Simulation summary

- 3C-silicon carbide in No. 216, yttrium substitutional on silicon: HSE06 (remark: not checked against measurements) highest stable charge state 1 e, lowest stable net charge -1 e
- BN in F-43m, interstitial Li: DD-RSH-CAM (remark: a lower state may be missing; this method missed its lab check) highest stable charge state 1 e, lowest stable net charge 0.00 e